Calculated properties

Q: What does rev-vdW-DF2//r2SCAN+rVV10 give for the reaction Pb* + 2 F* + HNMe2(g) → Pb vacancy + PbF(NMe2)(g) + HF(g) at a top Pb atom (originally bonded to 7 F) on (111) face of β-PbF2 (1.35 nm² surface cell) (remark: r2SCAN+rVV10 missed its lab check on which materials etch; may include a rearrangement of the surface; the vacancy's form may be peculiar to r2SCAN+rVV10)?
A: The overall reaction energy per atom removed is 3.96 eV.